First-principles data

BaHgSe2 (Pnma); r2SCAN+rVV10; bulk modulus 37 GPa
AlWO4 (C2/m); r2SCAN+U; bulk modulus 265 GPa
Ta4Ga2C3 (P-3m1); r2SCAN; bulk modulus 205 GPa
CuScW₂O₈ (C2/c, #15); r2SCAN; bulk modulus 138 GPa
Hf3ZrTi5 (P-62m); r2SCAN; bulk modulus 102 GPa
Ta₂CoIr₃ (I4₁md, #109); r2SCAN; bulk modulus 290 GPa
Ti2Nb3Al2Si2 (Pnma); r2SCAN; bulk modulus 154 GPa
La₁₂CoNi₉Ir₂Al₁₂ (Pm, #6); r2SCAN+rVV10; bulk modulus 85 GPa
Th₂Co₂In (P4/mbm, #127); r2SCAN; bulk modulus 70 GPa
2H-CuCoO₂; r2SCAN; bulk modulus 206 GPa
Tl₂TiO₅ (Pnma, #62); r2SCAN+rVV10; bulk modulus 163 GPa
BiAl₂Te₄ (P4̄n2, #118); r2SCAN+rVV10; bulk modulus 15 GPa
Y₄Th₃OsGe₂Si₁₀ (Pm, #6); r2SCAN; bulk modulus 100 GPa
Mg2CdZnSe4 (I-42m); r2SCAN+rVV10; bulk modulus 55 GPa
BiSbO₄ (Pnna, #52); r2SCAN; bulk modulus 125 GPa
Pd₅PtSnSi₂ (P2₁2₁2₁, #19); r2SCAN; bulk modulus 169 GPa
Ba₃Cd₂As₂S₂ (R3̄m, #166); r2SCAN+rVV10; bulk modulus 50 GPa
Y₂Co₂BeSi (C2/m, #12); r2SCAN; bulk modulus 102 GPa
NaCl-type AmN; r2SCAN; bulk modulus 152 GPa
InSnSbTe (R3m, #160); r2SCAN+rVV10; bulk modulus 53 GPa
Sc₄As₃Se (I4/mmm, #139); r2SCAN; bulk modulus 92 GPa
CsCuZrSe₂S (Cmcm, #63); r2SCAN; bulk modulus 39 GPa
Zr₅Al₃C (P6₃/mcm, #193); r2SCAN; bulk modulus 108 GPa
Y₄BiSb₃ (R3̄m, #166); r2SCAN; bulk modulus 62 GPa
PrPdTl (P6̄2m, #189); r2SCAN; bulk modulus 84 GPa
Lu₃Ni₇B₂ (P6₃/mmc, #194); r2SCAN; bulk modulus 161 GPa
HfReN₃ (Cmcm, #63); r2SCAN; bulk modulus 319 GPa
Cs₂ZnInBi₂ (P3m1, #156); r2SCAN+rVV10; bulk modulus 22 GPa
Mn3Rh2Ir2 (I4/mmm); r2SCAN; bulk modulus 209 GPa
Cu2ReCl6 (Pnn2); r2SCAN+rVV10; bulk modulus 28 GPa
Ga₄Si₉P₁₀Te₃ (Pm3̄, #200); r2SCAN+rVV10; bulk modulus 96 GPa
BaNiO2 (Cmcm); r2SCAN; bulk modulus 85 GPa